With HSE06, we obtain for SrInClBr2 (P2_1/m) ((001) plane strained biaxially by +2.4%, remaining dimensions unchanged) a computed energy gap of 3.85 eV.

Calculations on MgHfN2 (R-3m) with GAM yield a heat of formation of -0.81 eV/atom.

With Stillinger-Weber (force field), we obtain for Zn5S3SeTe (R3m) a frequency of the lowest Γ-point optical mode (negative values denote imaginary frequencies) of 47.53 1/cm.

Calculations on ordered SrS0.8Se0.2 (C2/m) with PBEsol yield an incompressibility of 51 GPa.